First-principles data

We ran OFR2 on IrAsS in #31 and found that its hole mass (harmonic mean over directions) is 0.471 m_e and its median energy of the optical transitions is 4.032 eV. When the indium aluminum phosphide InAl5P6 in #21 (-2.25% biaxial strain in the (001) plane) is calculated with DFT-LDA, the hole mass (harmonic mean over directions) is 0.329 m_e. We ran r²SCAN on AgBGeS4 in #82 and found that its hole mass (harmonic mean over directions) is 2.169 m_e, its shear modulus (Hill average) is 23.37 GPa, its Young's modulus (Hill average) is 61.79 GPa, its elastic constant C11 is 88.25 GPa and its elastic constant C12 is 30.62 GPa. When SiIBr2 in #12 is calculated with GLLB-SC, the hole mass (harmonic mean over directions) is 1.941 m_e.